Compound  Space group  Method  Remark  Result
Sc₆Ni₇Al₁₆  Fm3̄m  DFT-r2SCAN  the magnetic order is undecided  magnetic moment per atom 0.0 Bohr magnetons per atom
LiScCl₄  P2/m  r2SCAN+rVV10  -  calculated Kane energy EP of the lowest direct interband transition 0.07 eV
MgAuAl  F4̄3m  DFT-r2SCAN  -  minimum plasma energy over polarizations 7.79 eV; planar-surface αs 19 %; plasmonic quality factor −ε1/ε2 at 633 nm 3.39; R(633 nm) 88 %; daylight transmittance at a film thickness of 10 nm 51 %; reflectance contrast between polarisations at 633 nm 0 points
BaHoNi2O5  P4/mmm  DFT-r2SCAN  -  ΔEf -2.3 eV/atom
Ba5Hf3Sb2O15  Cmcm  DFT-r2SCAN  -  volume 15 Å3/atom
LiBaCoH6  R3m  DFT-r2SCAN  -  volume 12 Å3/atom
LuScW₂N₆  C2/c  r2SCAN+rVV10  -  frequency of the softest optical mode at the Brillouin-zone center 66 cm^-1; top of the phonon spectrum at Γ with the LO–TO correction applied 1062 cm^-1
Li₂PtH₂  I4/mmm  phonons alone in PBEsol, at 300 K  -  300 K mean free path of conduction electrons 45.8 nm